Computed values

At the harmonic transition-state theory on RPBE//rev-vdW-DF2 level, the reaction MoCpCl2* → MoCpCl* + Cl* on Mo(110) (remark: the saddle has no imaginary mode on a rigid slab; the saddle is mainly another motion than the bond's breaking) shows a log₁₀ of the forward rate constant k_f (s⁻¹) at 200 °C of 10.1, a log₁₀ of the forward rate constant k_f (s⁻¹) at 300 °C of 10.4, a log₁₀ of the forward rate constant k_f (s⁻¹) at 400 °C of 10.6 and a log10 of the reverse rate coefficient in s⁻¹ per surface site at 300 °C, for unit coverages of the reacting species of 5.9.